DFT results

Compound; Symmetry; Theory; N(E) within ~0.2 eV of EF [states/eV per atom]; Spin polarization ratio near the Fermi energy [%]; Maximum atom-resolved spin moment [Bohr magnetons]
WReS3Se; P3m1; optB88-vdW; 0.485; 15.05; 0.455